[ωB97M(2)//PBE0-D3(BJ)] gas-phase reaction [V(NHMe)4]2 → 2 V(NHMe)4 (remark: not checked against measurements; a ground state's spin is unsure): enthalpy of dissociation at 298 K = 93.7 kJ mol⁻¹
[PBE0-D3(BJ)] gas-phase reaction [ZnMe(OAc)]2 → 2 ZnMe(OAc) (remark: not checked against measurements): enthalpy of dissociation at 298 K = 86.9 kJ mol⁻¹, ΔrS(298 K, 1 bar) = 173 J/(mol K)
[ωB97M(2)//PBE0-D3(BJ)] gas-phase reaction [LuBr3]2 → 2 LuBr3 (remark: not checked against measurements): enthalpy of dissociation at 298 K = 220.0 kJ mol⁻¹
[PBE0-D3(BJ)] gas-phase reaction [CaF2]2 → 2 CaF2 (remark: not checked against measurements): enthalpy of dissociation at 298 K = 260.2 kJ mol⁻¹, ΔrS(298 K, 1 bar) = 179 J/(mol K)
[ωB97M-V//PBE0-D3(BJ)] the gas-phase reaction [LuI3]2 → 2 LuI3 (remark: not checked against measurements): enthalpy of dissociation at 298 K = 201.5 kJ mol⁻¹, reaction Gibbs free energy at 298 K and 1 bar = 147 kJ mol⁻¹, reaction Gibbs free energy at 500 K and 1 bar = 106 kJ mol⁻¹, reaction Gibbs free energy at 700 K and 1 bar = 65 kJ mol⁻¹
[ωB97M-V//PBE0-D3(BJ)] gas-phase reaction [AlCl2(OtBu)]2 → 2 AlCl2(OtBu) (remark: not checked against measurements): enthalpy of dissociation at 298 K = 315.8 kJ mol⁻¹, reaction Gibbs free energy at 298 K and 1 bar = 247 kJ mol⁻¹, reaction Gibbs free energy at 500 K and 1 bar = 200 kJ mol⁻¹, reaction Gibbs free energy at 700 K and 1 bar = 154 kJ mol⁻¹
[optB88-vdW//PBE0-D3(BJ)] gas-phase reaction Sc2Br6 → 2 ScBr3 (remark: not checked against measurements): ΔH_diss(298 K) = 186.5 kJ mol⁻¹
[PBE0-D3(BJ)] gas-phase reaction [In(NEtMe)3]2 → 2 In(NEtMe)3 (remark: not checked against measurements): enthalpy of dissociation at 298 K = 185.7 kJ mol⁻¹, ΔrS(298 K, 1 bar) = 253 J/(mol K)
[r2SCAN-D4//PBE0-D3(BJ)] gas-phase reaction [Ti(OMe)4]2 → 2 Ti(OMe)4 (remark: not checked against measurements): enthalpy of dissociation at 298 K = 100.5 kJ mol⁻¹
[r2SCAN-D4//PBE0-D3(BJ)] gas-phase reaction [SnBr4]2 → 2 SnBr4 (remark: the dimer is a loose pair): enthalpy of dissociation at 298 K = 10.6 kJ mol⁻¹
[CCSD(T)//PBE0-D3(BJ)] gas-phase reaction [La(OMe)3]2 → 2 La(OMe)3 (remark: not checked against measurements): enthalpy of dissociation at 298 K = 220.1 kJ mol⁻¹
[r2SCAN-D4//PBE0-D3(BJ)] gas-phase reaction [MoF4]2 → 2 MoF4 (remark: not checked against measurements; a ground state's spin is unsure): enthalpy of dissociation at 298 K = 99.8 kJ mol⁻¹